Simulation summary

Compound	System	Functional	Remark	(−/0) defect level above the top of the valence band [eV]
amorphous Al2O3	Zn on Al's site, mean over sites	r2SCAN	the same calculation in HSE06 failed its lab check; a learned potential made the glass	0.33